Simulation summary

PBEsol gives the (10-11) surface of Mn3Sn2 [R-3m] (4.5 Å film) (remark: not the ground state; doubtful) a work function Φ of 4.54 eV.

HISS predicts that the (100) surface of Tl2MnSiSe4 [I-42m] (4.0 Å film) (remark: not the ground state) has a calculated band gap of 1.22 eV.

PBEsol+SOC predicts that a B_C center (6-fold site) in C2CrU [No. 62] (1 out of 16) has a density of states within about 0.4 eV of the Fermi energy of 1.071 states/eV per atom.

PBEsol predicts that CoIrScZr [No. 216] has a lattice parameter a of 6.366 Å, a mass density of 9.972 g cm⁻³, an average nearest-neighbour interatomic distance of 2.757 Å and an avg. distance from Zr to its 8 NNs of 2.757 Å.

vdW-DF-cx predicts that the (110) surface of FeIrRuSi [No. 216] (thickness t = 8.3 Å) has a total magnetic moment per atom of 0.94 μ_B/atom.

r²SCAN predicts that GaLaY3Zn3 [No. 160] has a mass density of 5.883 g cm⁻³, an average nearest-neighbour interatomic distance of 3.094 Å, a lattice parameter a of 5.106 Å, a lattice parameter c of 25.19 Å, an avg. distance from La to its 8 NNs of 3.152 Å and an avg. distance from Y to its 8 NNs of 3.128 Å.

SevenNet-l3i5 (machine-learned potential) predicts that the (110) surface of Ta8Ni [I4/mmm] (13.5 Å film) has a specific surface energy of 2.06 J m⁻².

r²SCAN gives a (11-20) film of FrZnBi (about 9 Å thick, with P for the outermost Bi) an ionization energy of 3.20 eV.